With r2SCAN-D4/SMD//B3LYP-D4, we obtain for the aqueous reaction Si(NHSiH3)(NH2)2-NHSiH3 + F⁻ + NH4⁺ (Si–N cleavage, silicon nitride cluster model) (3 extra explicit H2O, [preassociated etchant] = 1 M, associative mechanism) (remark: this method missed its lab check; probably overstates the barrier, as another protonated group would leave first; ωB97M-V's Si-N barriers are far below those from measured etch rates) an activation free energy at 25 °C (largest rise from the reactants or any earlier minimum, on or off the pathway) of 50.3 kJ/mol and a log₁₀(k_TST/s⁻¹) per bond (25 °C, [preassociated etchant] = 1 M) of 4.0.
Calculations on the aqueous oxidation of the Si-P bond of SiH2(OH)-PH2 (a cluster model of phosphorus-doped silicon) by H2O2 (3 further explicit waters, etchant at 1 mol/L, a second alternative to the lowest path found, multistep oxidation) with ωB97M-V/C-PCM//B3LYP-D4 (remark: this method missed its lab check; probably too high, as this functional overestimates saddles with a long O-O bond) yield a Gibbs free energy of activation ΔG‡ at 25 °C for the greatest climb from the reactants or any previously reached minimum of 122.6 kJ/mol.
Calculations on the aqueous oxidation of the Ge-Ge bond of Ge(OGeH3)3-GeH3 (a cluster model of germanium under its native oxide) by H2O2 (3 extra explicit H2O, [etchant] = 1 M, multistep oxidation pathway) with ωB97M-V/SMD//B3LYP-D4 (remark: this method missed its lab check; ωB97M-V's barriers for Ge and SiGe are far above those from measured etch rates) yield a Gibbs free energy of activation ΔG‡ at 25 °C for the greatest climb from the reactants or any previously reached minimum of 121.9 kJ/mol, a decadic logarithm of the Eyring–Polanyi rate per bond in s⁻¹ at 25 °C with etchant at 1 mol dm⁻³ of -8.6 and a common logarithm of the per-bond second-order rate constant k_2 in L mol⁻¹ s⁻¹ (Eyring theory, 25 °C, infinite dilution) of -8.6.
With ωB97M-V/SMD//B3LYP-D4, we obtain for water-induced In–O bond scission in aqueous In(OH)2(H2O)-OIn(OH)2(H2O) (a molecular model of In2O3) (hydrolyzed in pure water, 3 more waters included explicitly) (remark: this method missed its lab check; the metal has fewer neighbors than in many solids, so may react far more easily than its film; the metal may hold too few waters; ωB97M-V's barriers on metals are below measured ones; forms with a further bridge, which can be much lower, were left out) a Gibbs free energy of activation ΔG‡ at 25 °C for the greatest climb from the reactants or any previously reached minimum of 31.7 kJ/mol and a log10(k_Eyring/s⁻¹) per bond at 25 °C in pure water of 7.2.
With ωB97M-V/C-PCM//B3LYP-D4, we obtain for aqueous HF/H3O⁺ cleavage of the B-N bond of the B(NH2)(OH)-NHB(NH2)2 cluster, a model of boron nitride (3 extra explicit H2O, [preassociated etchant] = 1 M, associative mechanism) (remark: this method missed its lab check; probably overstates the barrier, as another protonated group would leave first; rough, as its top isn't a saddle) a Gibbs free energy of activation ΔG‡ at 25 °C for the greatest climb from the reactants or any previously reached minimum of 64.4 kJ/mol and a log₁₀(k_TST/s⁻¹) per bond (25 °C, [preassociated etchant] = 1 M) of 1.5.
With ωB97M-V/SMD//B3LYP-D4, we obtain for HF2⁻ cleavage of Si-O in Si(CH2CH2CF3)(OH)2-OSiH3(aq), a cluster model of a low-κ film or a silane monolayer (with 3 extra explicit water molecules and 1 M etchant, via an associative route) (remark: this method missed its lab check) a Gibbs free energy of activation ΔG‡ at 25 °C for the greatest climb from the reactants or any previously reached minimum of 52.2 kJ/mol, a decadic logarithm of the Eyring–Polanyi rate per bond in s⁻¹ at 25 °C with etchant at 1 mol dm⁻³ of 3.7 and a common logarithm of the per-bond second-order rate constant k_2 in L mol⁻¹ s⁻¹ (Eyring theory, 25 °C, infinite dilution) of 3.7.
With LC-ωPBE-D3(BJ)/SMD//B3LYP-D4, we obtain for the aqueous TaO(OH)2-OTaO(OH)2 + HF reaction (Ta–O cleavage, Ta2O5 cluster model) (3 additional explicit water molecules, 1 M etchant, pathway in which the metal first binds the incoming group) (remark: this method missed its lab check; the metal has fewer neighbors than in many solids, so may react far more easily than its film; the metal may hold too few waters; ωB97M-V's barriers on metals are below measured ones; forms with a further bridge, which can be much lower, were left out) a Gibbs free energy of activation ΔG‡ at 25 °C for the greatest climb from the reactants or any previously reached minimum of 72.1 kJ/mol and a decadic logarithm of the Eyring–Polanyi rate per bond in s⁻¹ at 25 °C with etchant at 1 mol dm⁻³ of 0.2.
With ωB97M-V/C-PCM//B3LYP-D4, we obtain for the aqueous Ge–O cleavage reaction between F⁻ and Ge(OH)3-OSiH3 (a molecular model of the oxide of SiGe) (with 2 extra explicit water molecules and 1 M etchant, via an associative route) (remark: this method missed its lab check) a Gibbs free energy of activation ΔG‡ at 25 °C for the greatest climb from the reactants or any previously reached minimum of 53.6 kJ/mol and a decadic logarithm of the Eyring–Polanyi rate per bond in s⁻¹ at 25 °C with etchant at 1 mol dm⁻³ of 3.4.